Simulation summary

DFT (r2SCAN) gives a pair made of a La-for-Al substitution and a C-for-Al substitution in α-Al₂O₃ (R3̄c, No. 167) (charge state +2, C1 symmetry) an average distance between the defect C atom and 3 neighboring O atoms of 1.294 Å and a total spin magnetic moment of 1 Bohr magnetons.